Computed values

formula & space group & case & functional & remark & calculated band gap [eV] & measured \\
\hline
Co$_{2}$NiIr$_{2}$Al$_{5}$ & P$\bar{1}$ & P$\bar{1}$ ordered phase & DFT-HSE06 & - & 0.00 & - \\
CdAl$_{2}$SiO$_{6}$ & R3 & - & DFT-r2SCAN & - & 4.29 & - \\
NbAlMo$_{6}$ & P4/mmm & (001) biaxial strain, ε = +1.5% & SCAN & - & 0.00 & - \\
cubic palladium diselenide & - & - & LDA (VWN) & - & 0.00 & PdSe2 (distorted pyrite-type orthorhombic, Pbca): band gap = 0.4 eV \\
SnGe & P21 & - & DFT-PBEsol & - & 0.00 & - \\
Co2AlSn2 & P-3m1 & +2% biaxial strain in the (10-10) plane, other dimensions held & DFT-PBEsol & - & 0.00 & - \\
TiMoReS$_{6}$ & Cm & uniaxial [100] strain of +3.6% & optB88-vdW & - & 0.00 & - \\
ScCu$_{7}$O$_{12}$ & Im$\bar{3}$ & - & DFT-HSE06 & - & 0.00 & - \\
Cu2HgSnTe4 & #82 & - & DFT-r2SCAN & - & 0.00 & - \\
Zr$_{2}$CrN & P6$_{3}$/mmc & - & PBEsol+DMFT & not the ground state & 0.00 & - \\
Sr$_{2}$AgBi & Fm$\bar{3}$m & - & HSE12s & doubtful: the gap is so narrow that the bands may be crossed or inverted & 0.05 & - \\
In$_{6}$AlAs$_{5}$Sb$_{2}$ & R3m & - & DFT-r2SCAN & - & 0.00 & - \\